First-principles data

[r²SCAN+rVV10] Zr4AsTe5 [#12]: ρλ along the worst axis = 137 ×10⁻¹⁶ Ω m²
[r²SCAN] HfCuAl [Imma]: ε2 at 3 eV excluding the intraband (Drude) term = 9.6, ε2 at 5 eV excluding the intraband (Drude) term = 8.8
[r²SCAN+rVV10] C16H11BrN2O3 [#2]: hole effective mass at 16° from the b axis = 2.9 mₑ, effective mass of holes at 14° to the ab-plane normal = 3.4 mₑ, hole eff. mass (18° from bc-plane normal) = 9.2 mₑ
[r²SCAN] ScPdB4 [#55]: electric field gradient (EFG) Vzz at scandium nuclei = -0.38 ×10²¹ V/m², asymmetry parameter η of the Sc EFG tensor = 0.53, unsigned quadrupole coupling constant (QCC) of Sc = 2.03 MHz, max. NQR freq. (Sc) = 0.422 MHz, electric field gradient (EFG) Vzz at palladium nuclei = -0.39 ×10²¹ V/m², asymmetry parameter η of the Pd EFG tensor = 0.43